Computed values

Within PBEsol, Cs2ZrBr5I (I4mm) (-0.8% equibiaxial strain in (100)) is found to have a lowest optical phonon frequency at Γ (imaginary shown as negative) of 21.29 cm^-1, an average electronic part of the relative permittivity of 3.844 and a directionally averaged long-wavelength refractive index of 1.961.
As measured, unstrained ZrO2 (monoclinic, P21/c) has a thermal conductivity of 7.1 W/(m K) (ceramic, 298 K). m-ZrO2 (under uniaxial strain of -1.2% in the [010] direction) was studied in r2SCAN, where its lowest optical phonon frequency at Γ (imaginary shown as negative) equals 85.04 cm^-1, its average κ_L at 300 K equals 10.43 W/mK and its direction-averaged lattice contribution to the thermal conductivity at 300 K with every element isotopically pure equals 10.54 W/mK.
VMoSSe3 (P3m1) (on the lattice of TaMoSSe3) was studied in r²SCAN+rVV10, where its DOS within ~0.2 eV of E_F equals 0.100 states/eV per atom, its DOS spin polarization near E_F equals -10.25 % and its largest local magnetic moment (spin contribution) equals 1.118 Bohr magnetons.
Within PBEsol, ordered Ga0.2Al0.8N (R3m) (at p = 8 GPa) (remark: without LO-TO splitting) is found to have a highest optical phonon frequency at Γ of 873 cm^-1.